compound, symmetry, system, theory, remark, computed E_gap [eV]
Ti₂Ni₂Au intermetallic, #127, -, HISS, -, 0.00
PbCu₂O₃ (lead copper oxide), #65, -, rMGGAC, -, 0.00
WS3, Pbcn, at 1.5 GPa, DD-r²SCANH, "doubtful: the step to a band edge, which was taken from another method's bands, may not hold here", 1.18
Sc₂PdRh intermetallic, #123, -, DFT-PBEsol, -, 0.00